Calculated properties

Crystal & Case & Functional & Remark & Lowest-energy removal cost among the sites examined, any ligands taken off the surface [eV] \\
\hline
Al(100) + 3.1 H/nm² (adsorbed on the bare surface) & removal of one surface atom as Al(g), A = 1.27 nm² per surface cell & RPBE//r2SCAN+rVV10 & not checked against measurements; an upper bound & 3.71 \\
silicon (100)-(2×1) with a single hydrogen on each dimer atom, after 5.1 H per nm² are replaced by chlorine & removal of one surface atom as SiCl4(g), A = 1.18 nm² per surface cell & RPBE//r2SCAN+rVV10 & not checked against measurements; an upper bound & 4.50 \\
initially bare Ru(0001), after adsorbing 1.3 O per nm² & removal of one surface atom as Ru(g), 0.76 nm² cell & RPBE//r2SCAN+rVV10 & not checked against measurements; an upper bound & 7.40 \\
m-ZrO$_{2}$(-111), initially bare, θ(HCl) = 6.8 nm⁻² & removal of one surface atom as H2O(g), A = 1.33 nm² per surface cell & RPBE//r2SCAN+rVV10 & not checked against measurements; a rebuilt layer, which a real surface needn't reach; an upper bound & 0.70 \\
rearranged form of amorphous Si3N4 with F and NH, after replacing 3.4 N per nm² by 3 F each & removal of one surface atom as SiF4(g), A = 1.16 nm² per surface cell & HSE06//r2SCAN+rVV10 & not checked against measurements; a rebuilt layer, which a real surface needn't reach; an upper bound; one patch of a glass that a learned potential made & 3.27 \\
Pt(111) + 7.5 I/nm² (adsorbed on the bare surface) & removal of one surface atom as PtI4(g), A = 0.80 nm² per surface cell & rev-vdW-DF2//r2SCAN+rVV10 & not checked against measurements; a rebuilt layer, which a real surface needn't reach; an upper bound & 4.96 \\
InP(110) (initially clean) + 8.2 HF(ads) per nm² & removal of one surface atom as InF3(g), A = 1.47 nm² per surface cell & rev-vdW-DF2//r2SCAN+rVV10 & not checked against measurements; a rebuilt layer, which a real surface needn't reach; an upper bound & 3.38 \\
rearranged model of F-containing a-Al$_{2}$O$_{3}$ with O replaced at an areal density of 1.8 nm⁻² by 2 F per O & removal of one surface atom as AlF3(g), A = 1.11 nm² per surface cell & HSE06//r2SCAN+rVV10 & not checked against measurements; a rebuilt layer, which a real surface needn't reach; an upper bound; one patch of a glass that a learned potential made & 2.62 \\
Cu(111) + 1.5 N/nm² (adsorbed on the bare surface) & removal of one surface atom as Cu(g), A = 0.66 nm² per surface cell & rev-vdW-DF2//r2SCAN+rVV10 & not checked against measurements; an upper bound & 4.27 \\
hydroxylated β-Ga2O3(010), with 5.8 terminal OH and 5.8 bridging OH per nm², after adsorbing 2.9 HCl per nm² & removal of one surface atom as GaCl3(g), 1.37 nm² cell & rev-vdW-DF2//r2SCAN+rVV10 & not checked against measurements; an upper bound & 3.13 \\
(101) face of low cristobalite (SiO$_{2}$), starting from 4.9 F nm⁻², following replacement of 2.5 O nm⁻² at a ratio of 2 F per O & removal of one surface atom as SiF4(g), A = 1.63 nm² per surface cell & RPBE//r2SCAN+rVV10 & not checked against measurements; an upper bound & 5.10 \\
surface obtained from bare a-InGaZnO$_{4}$ by exchanging 6.0 O per nm² for 2 F apiece & removal of one surface atom as GaF3(g), A = 1.16 nm² per surface cell & rev-vdW-DF2//r2SCAN+rVV10 & not checked against measurements; an upper bound; one patch of a glass that a learned potential made & 3.67 \\
Pd(110) + 2.3 Cl/nm² (adsorbed on the bare surface) & removal of one surface atom as PdCl2(g), A = 0.86 nm² per surface cell & r2SCAN+rVV10 & not checked against measurements; an upper bound; its electronic state is in doubt; r2SCAN+rVV10's magnetism here may be an artefact & 5.64 \\
F-adsorbed NiAl(110) (θ = 13.0 F/nm², initially adsorbate-free surface) & removal of one surface atom as NiF2(g), A = 0.92 nm² per surface cell & r2SCAN+rVV10 & not checked against measurements; a rebuilt layer, which a real surface needn't reach; an upper bound & 7.35 \\
bixbyite-type In$_{2}$O$_{3}$(111) with 6.8 HBr per nm² adsorbed on the clean surface & removal of one surface atom as InBr3(g), A = 1.78 nm² per surface cell & HSE06//r2SCAN+rVV10 & not checked against measurements; a rebuilt layer, which a real surface needn't reach; an upper bound & 1.14 \\
rearranged configuration of clean monoclinic HfO$_{2}$(001) after HCl adsorption at 11.4 molecules/nm² & removal of one surface atom as H2O(g), A = 1.05 nm² per surface cell & rev-vdW-DF2//r2SCAN+rVV10 & not checked against measurements; a rebuilt layer, which a real surface needn't reach; an upper bound & 0.92 \\